Calculated properties

At the PBEsol level, La6 O12 Ti1 V1 in P-62m, hexagonal shows an average volume per atom of 19.8 Å³ per atom. According to AM05, the neutral C vacancy (site 2 of 4) in C4 Nb1 Si3 in P3m1, trigonal (32-atom cell) has an electronic density of states near the Fermi level (within about 0.4 eV) of 0.299 states/eV per atom. According to PET-OMat-S (machine-learned potential), a sheet of Janus PtSSe (1 layer) (remark: doubtful: it includes the strain energy of another functional's geometry) has a formation enthalpy of -0.37 eV/atom. According to PET-OMat-S (machine-learned potential), a neutral Sn-on-Ti antisite defect in Heusler TiFe2Sn in Fm-3m, cubic (32-atom cell, from the pure elements) has a defect formation energy of 2.30 eV. According to vdW-DF-cx, ordered chalcopyrite zinc tin phosphide has an average volume per atom of 23.1 Å³ per atom. At the PBEsol level, P at the Se position (next to 3 W) in Se4 Ta1 W1 in P-6m2, hexagonal (1 in 16) shows an electronic density of states near the Fermi level (within about 0.4 eV) of 0.469 states/eV per atom. According to PBE, a (010)-oriented surface of Pb1 S1 Sn1 Te1 in Cm, monoclinic (8.8 Å film) has a mean nearest-neighbor separation of 2.765 Å, a slab thickness between the outermost nuclei of 6.830 Å and a shortest interatomic distance of 2.626 Å. According to LDA, the (100) surface of CdZn2S3 in I-4m2 (7.9 Å film) has an E_vac − E_CBM of 3.81 eV. According to PBE, a (11-20)-oriented surface of Fe1 Mn1 Se2 in P-3m1, trigonal (3.8 Å film) has a mean nearest-neighbor separation of 2.514 Å, a slab thickness between the outermost nuclei of 2.812 Å and a shortest interatomic distance of 2.487 Å. At the PBEsol level, a (100)-oriented surface of Ti1 W2 in Fmmm, orthorhombic (7.8 Å film) shows a specific surface energy of 3.35 J m⁻². According to r2SCAN, In2 Na3 S6 Y1 in C2/m, monoclinic (remark: doubtful) has a CBM effective mass of 0.61 m0. At the mBJ level, Nb1 O8 Sc2 Ta1 in C222, orthorhombic (remark: doubtful) shows a CBM effective mass of 0.67 m0.